DFT results

tungsten disulfide (WS2) [P6_3/mmc], biaxially strained by -0.5% in the (0001) plane by GW (G0W0@LDA) => calculated band gap 1.35 eV; vs lab value: unstrained WS2 (P63/mmc): band gap 1.32 eV (indirect, bulk)
gallium arsenide (GaAs) [P6_3/mmc] by PBE => bulk modulus 69 GPa; vs lab value: GaAs (cubic, F-43m): bulk modulus 75 GPa
h-boron nitride [P6_3/mmc], P = 1.5 GPa by HSE06@PBE => calculated band gap 4.64 eV; vs lab value: BN (hexagonal, P63/mmc) at ambient pressure: band gap 6.4 eV (approximate)
TaWCo6 [P4/mmm] by PBE => density of states within about 0.2 eV of the Fermi level 0.908 states/eV per atom, spin polarisation near the Fermi level 10.69 %, largest spin moment on one atom 0.232 μB
ordered Sn0.125Si0.875C [Pm] by PBE => bulk modulus 198 GPa
Eu5B4P6 [P4/mbm] by PBE+U => lattice constant a 8.561 Å, lattice constant c 8.143 Å
FeVO3 [R3c], -3% biaxial strain in the (0001) plane by r²SCAN => strain normal to the (0001) plane 2.938 %
monoclinic aluminum niobate, +1% uniaxial strain parallel to [100] by PBE (remark: doubtful) => hole mass (harmonic mean over directions) 3.087 m_e
Ag5CuSn6 [P-3m1], biaxially strained by -0.5% in the (0001) plane by LDA => lattice constant a 4.222 Å, lattice constant c 16.16 Å, density 8.754 g/cm³, mean distance to the nearest neighbour 2.711 Å, shortest distance from Sn to its first shell of neighbours 2.691 Å, longest distance from Sn to its first shell of neighbours 2.828 Å
SrRu2NbO6 [Fm-3m] by PBEsol => density 6.940 g/cm³, mean distance to the nearest neighbour 2.087 Å, lattice constant a 7.709 Å, mean distance from the Nb site to its 12 nearest neighbours 2.726 Å
RuIr3O8 [Cmmm] by PET-OMat-S (machine-learned potential) => bulk modulus 267 GPa
LaYTi2O6 [P4/mmm], P = 1.5 GPa by r²SCAN => density of states within about 0.2 eV of the Fermi level 0.406 states/eV per atom
ordered Cd0.5Zn0.5Cl2, freestanding sheet, in-plane ε_xx = ε_yy = +3.6% by LDA => electron effective mass 0.42 electron masses
PdNiSi [F-43m] by PBE => formation energy -0.17 eV per atom
Pb2HfSnO6 [Amm2] by MACE-MPA-0 (machine-learned potential) => energy relative to the Pmm2 order -3.402 meV/atom
Pb2RuSnO6 [I4/m] by PBE => density 9.048 g/cm³, mean distance to the nearest neighbour 2.143 Å, lattice constant a 5.686 Å, lattice constant c 8.290 Å, mean distance from the Pb site to its 8 nearest neighbours 2.721 Å